formula	case	functional	remark	result
surface reaction CCHCCO_ads → CCHC_ads + CO_ads over Ru(10-11)	-	r²SCAN+rVV10//rev-vdW-DF2	the same calculation in rev-vdW-DF2 missed its lab check	activation barrier from the adsorbed reactant 0.37 eV
gaseous TaPhF4	name: tetrafluoro(phenyl)tantalum	r²SCAN-D4//ωB97X-D3(BJ)	not checked against measurements	vertical ionization energy 9.62 eV; adiabatic ionization energy 9.20 eV; vertical electron affinity 0.86 eV; adiabatic electron affinity 1.26 eV; anion vertical detachment energy 1.63 eV